DFT-LDA gives Pd4Te (space group P-421c) a density of states within about 0.2 eV of the Fermi energy of 0.421 states/eV per atom.

r²SCAN gives La3PdGa3Ge2 (space group P-62m) a length of lattice vector a of 7.332 Å and a c lattice constant of 4.406 Å.

r²SCAN gives Nb3S4 (space group P63/m) a density of states within about 0.4 eV of the Fermi energy of 0.422 states/eV per atom.

rSCAN predicts that RbHgBr3 (space group C2/m) (remark: doubtful: it includes the strain energy of another functional's geometry) has a heat of formation of -1.26 eV/atom.

r²SCAN predicts that gallium incorporated on the tin sublattice (Ga_{Sn}) in La3SnO3 (space group C2/m) (1 in 4) (remark: doubtful: the average over energy may be far from the value at the Fermi level itself, and can even change the other way) has a density of states within about 0.4 eV of the Fermi energy of 0.202 states/eV per atom.

DFT-LDA predicts that a neutral magnesium vacancy (V_{Mg}) in MgIn2GeO6 (space group R3) (40-atom cell) has a theoretical maximum gap around the Fermi energy of 2.011 eV and a theoretical HOMO-LUMO energy gap ΔEHL of 0.000 eV.

r²SCAN predicts that GaAl2PSb2 (space group Imm2) has a volume per atom of 26.0 Å³ per atom.

r²SCAN predicts that the (101) surface of Sc5Ru4In (space group P4/mmm) (9.4 Å film) has an average distance from each atom to its closest neighbor of 2.653 Å, a slab thickness d between the centres of the outermost atoms of 8.616 Å and a closest atom–atom distance of 2.519 Å.

GGA-PBEsol gives the (101) surface of Ca2Mg3La (space group P4/mmm) (11.1 Å film) an E_vac − EF of 3.06 eV.

vdW-DF-cx gives Fe8Si (space group I4/mmm) (remark: doubtful: it includes the strain energy of another functional's geometry) a heat of formation of -0.08 eV/atom.

SCAN gives Zn substituting for Pt (next to 4 Fe and 8 Pd) in Fe3Pt2Pd3 (space group P-4m2) (25% Zn) a density of states within about 0.4 eV of the Fermi energy of 0.647 states/eV per atom, a spin polarisation of the electronic states near the Fermi level of -55.47 %, a total spin moment per cell of 21.6 μ_B and a maximum atom-resolved spin moment of 3.251 μ_B.

GGA-PBEsol gives a neutral nitrogen antisite on the carbon site (N_{C}) in Hf2TiCN2 (space group P-3m1) (24-atom cell) a density of states within about 0.4 eV of the Fermi energy of 0.326 states/eV per atom.